{"formula": "CsNaLi4AsP", "sg": "Pmm2", "xc": "HSE", "D_calc [g/cm^3]": 2.591, "mean nearest-neighbor separation [Å]": 2.727, "unit-cell edge length a [Å]": 4.360, "lattice constant b [Å]": 6.589, "unit-cell parameter c [Å]": 6.461, "average Na-site bond length (20 nearest neighbors) [Å]": 3.867}
{"formula": "ZnGa2Se3S", "sg": "Cm", "xc": "HSE", "D_calc [g/cm^3]": 4.781, "mean nearest-neighbor separation [Å]": 2.367, "unit-cell edge length a [Å]": 7.691, "lattice constant b [Å]": 7.608, "unit-cell parameter c [Å]": 6.774, "β angle of the conventional unit cell [deg]": 123.9}
{"formula": "GaAl5N5As", "sg": "R3", "xc": "r²SCAN", "D_calc [g/cm^3]": 3.975, "mean nearest-neighbor separation [Å]": 1.950, "unit-cell edge length a [Å]": 5.654, "unit-cell parameter c [Å]": 15.83, "average As-site bond length (4 nearest neighbors) [Å]": 2.287}
{"formula": "α-WB", "sg": "I41/amd", "xc": "r²SCAN", "D_calc [g/cm^3]": 15.63, "mean nearest-neighbor separation [Å]": 2.102, "unit-cell edge length a [Å]": 3.130, "unit-cell parameter c [Å]": 16.89, "average W-site bond length (7 nearest neighbors) [Å]": 2.348, "experiment": "density = 15.3 g/cm³ (α, MoB type), a = 3.115, c = 16.93 Å (α, MoB type)"}
{"formula": "TiRu2", "sg": "Cmcm", "xc": "GGA-PBEsol", "D_calc [g/cm^3]": 9.835, "mean nearest-neighbor separation [Å]": 2.598, "unit-cell edge length a [Å]": 8.479, "lattice constant b [Å]": 4.568, "unit-cell parameter c [Å]": 4.359, "average Ru-site bond length (12 nearest neighbors) [Å]": 2.711}
{"formula": "Ca3Hf2ZrO9", "sg": "Cmmm", "xc": "HSE", "D_calc [g/cm^3]": 5.746, "mean nearest-neighbor separation [Å]": 2.143, "unit-cell edge length a [Å]": 5.780, "lattice constant b [Å]": 17.49, "unit-cell parameter c [Å]": 4.073, "average Ca-site bond length (12 nearest neighbors) [Å]": 2.900}
{"formula": "Ge5C", "sg": "P21", "xc": "GGA-PBEsol", "D_calc [g/cm^3]": 6.116, "mean nearest-neighbor separation [Å]": 2.188, "unit-cell edge length a [Å]": 5.607, "lattice constant b [Å]": 5.886, "unit-cell parameter c [Å]": 6.183, "β angle of the conventional unit cell [deg]": 93.17}
{"formula": "AuAgIn3Sn", "sg": "Pmm2", "xc": "r²SCAN", "D_calc [g/cm^3]": 8.727, "mean nearest-neighbor separation [Å]": 2.868, "average distance between In and its 4 nearest neighbours [Å]": 2.872, "average distance between Sn and its 4 nearest neighbours [Å]": 2.879}
{"formula": "Y2PdGa", "sg": "P4/mmm", "xc": "r²SCAN", "D_calc [g/cm^3]": 6.634, "mean nearest-neighbor separation [Å]": 3.049, "unit-cell edge length a [Å]": 3.536, "unit-cell parameter c [Å]": 7.085, "average Pd-site bond length (8 nearest neighbors) [Å]": 3.034}
{"formula": "Sc2Co", "sg": "I4/mcm", "xc": "r²SCAN", "D_calc [g/cm^3]": 4.463, "mean nearest-neighbor separation [Å]": 2.701, "unit-cell edge length a [Å]": 6.277, "unit-cell parameter c [Å]": 5.622, "average Sc-site bond length (15 nearest neighbors) [Å]": 3.173, "experiment": "a = 6.375, c = 5.616 Å (CuAl2 type)"}
{"formula": "In2Ga2PNAs2", "sg": "Pm", "xc": "r²SCAN", "D_calc [g/cm^3]": 5.468, "mean nearest-neighbor separation [Å]": 2.235, "unit-cell edge length a [Å]": 6.466, "lattice constant b [Å]": 3.923, "unit-cell parameter c [Å]": 6.751, "β angle of the conventional unit cell [deg]": 90.04}
{"formula": "Ta2ZrMoP4", "sg": "Pmm2", "xc": "r²SCAN", "D_calc [g/cm^3]": 8.661, "mean nearest-neighbor separation [Å]": 2.527, "unit-cell edge length a [Å]": 3.307, "lattice constant b [Å]": 6.688, "unit-cell parameter c [Å]": 5.833, "average Zr-site bond length (6 nearest neighbors) [Å]": 2.609}